InPt₂SbTi₂ (I4̄2d), neutral Ti_Pt center, calculated in a cell of 24 atoms / rev-vdW-DF2 / net spin magnetisation per cell 3.949 μ_B / largest local magnetic moment (spin contribution) 1.159 μ_B
Fe4Pt3Ni (P4/mmm), (110) surface, 5.6 Å film / HSEsol / vacuum work function 4.90 eV
BaMnP₂Se₈ (P3̄), (101̄0)-oriented surface, t_film = 10.5 Å / WC / largest local magnetic moment (spin contribution) 3.206 μ_B
Hf3Ti5Si8 (Pm), Ge substituting for Si (site 4 of 8), 1 in 16 / r2SCAN / average DOS within approximately ±0.4 eV of the Fermi level 0.341 states/eV per atom
CuLaZr (Cmcm), (001)-oriented surface, t_film = 9.9 Å / HSE06 / vacuum work function 3.36 eV
B₄ReU (Cmmm), (010)-oriented surface, t_film = 13.9 Å / r2SCAN / mean nearest-neighbour distance 1.987 Å / slab thickness between the outermost nuclei 12.77 Å / minimum atomic pair distance r_min 1.731 Å
ordered ZrBr₂.₅Cl₀.₅ (Amm2) / HSE06+D3(BJ) / calculated maximum bandgap in the neighbourhood of the Fermi energy 1.536 eV / calculated E_gap (HOMO-LUMO) 0.981 eV
AgGe₄Ni₃Y₂ (C222), Zn_Ge center (site 2 of 3), sublattice concentration 1/12 / HSE06 / average DOS within approximately ±0.4 eV of the Fermi level 0.357 states/eV per atom